At the r2SCAN level, VLiO2 (space group Cm, monoclinic) (nonmagnetic calculation) shows a D_calc of 4.45 g/cc and a cohesive energy of the solid of 5.50 eV atom⁻¹. In experiments on VLiO2 (R-3m), the density is 4.4 g/cm³.